Calculations on tetrakis(dimethylamido)hafnium adsorbed on a full inhibitor layer of butanethiol (bound by BuSH → C4H9S* + H*; 0.7 per nm²) on dried amorphous SiO2, with strained, exposed Si and 1.4 free OH per nm² (1.45 nm² cell, gas at 10 Pa) with transition-state theory on rev-vdW-DF2//r2SCAN+rVV10 (remark: not checked against measurements; one patch of a glass that a learned potential made; the slab has a lower form; with estimated vibrations) yield a base-10 logarithm of the equilibrium fractional coverage of the intact adsorbate at 250 °C, without reactions of -4.2.